{"formula": "B5Ir3Mo2", "sg": "Imm2", "xc": "r2SCAN", "CIELAB lightness L*": 78, "CIELAB a*": 1, "CIE b*": 0.00, "chroma in the CIE L*a*b* colour space": 1}
{"formula": "Y2PtAl3", "sg": "P63/mmc", "xc": "r2SCAN", "CIELAB lightness L*": 78, "CIELAB a*": -6, "CIE b*": 7, "chroma in the CIE L*a*b* colour space": 9}